DFT results

Q: What does RPBE give for diffusion of the interstitial N along the coincidence interface of RuAl(110) with O-terminated α-quartz SiO2(0001) (near-coincidence 10:6 cell, rotated through 0°, SiO2 layer under 1.1% and -1% in-plane strain) (remark: the same calculation in r2SCAN missed its lab check; an idealized interface; not relaxed in its magnetic state; the interface was relaxed in a higher electronic state)?
A: The ΔE_seg (reference: same defect in bulk RuAl, negative = segregation favored) is -1.49 eV.

Q: What does GGA-PBEsol give for diffusion of the pair of substitutional Cl and a vacancy on Ru sites along the Σ5 (310)[001] symmetric tilt grain boundary in CsCl-type RuAl (remark: not checked against measurements)?
A: The ΔE_seg (reference: same defect in bulk RuAl, negative = segregation favored) is -2.50 eV.